Simulation summary

Calculations on tricarbonyl(2,3-dimethylbutadiene)ruthenium adsorbed on a full inhibitor layer of acetic acid (bound by AcOH + NH2* → C2H3O2* + NH3; 4.3 per nm²) on amorphous Si₃N₄ with surface densities of 4.3 NH₂ and 4.3 NH per nm² (1.16 nm² cell) with transition-state theory on ωB97M-V//r2SCAN+rVV10 (remark: not checked against measurements; one patch of a glass that a learned potential made; the slab has a lower form; with estimated vibrations) yield an Arrhenius activation energy of molecular desorption at 250 °C of 0.69 eV, a log10[k_des,mol (s⁻¹)] at 150 °C of 10.3, a log10[k_des,mol (s⁻¹)] at 250 °C of 11.8 and a log10[k_des,mol (s⁻¹)] at 350 °C of 12.9. Calculations on B_Sn in free-standing monolayer 1T-SnS₂ with HSE06 (remark: a lower bound, as the guest's own compounds aren't counted; not checked against measurements) yield an E_f(q = 0), Sn-rich, μ_B = μ(α-B) of 2.25 eV and an E_f(q = 0), S-rich, μ_B = μ(α-B) of 0.90 eV.